Simulation summary

| crystal | case | method | remark | result |
|---|---|---|---|---|
| reaction Ru(dmbd)(CO)3* → Ru(CH3C(CH)C(CH2)CH3)(CO)3* + H* on Ru(0001) precovered with 10.1 H per nm² | 1.59 nm² cell, dmbd: 2,3-dimethylbutadiene | RPBE//rev-vdW-DF2 | the search may have missed a lower arrangement of the layer | activation barrier from the adsorbed reactant 0.66 eV; energy of the transition state relative to the gas-phase reactant 0.39 eV |
| reaction cyclo[C(CH2CH3)CH2CHCHCHCH]* → PhEt* + H* on Mo(110) | PhEt: ethylbenzene | r2SCAN+rVV10//rev-vdW-DF2 | the same calculation in rev-vdW-DF2 missed its lab check | activation barrier from the adsorbed reactant 0.07 eV |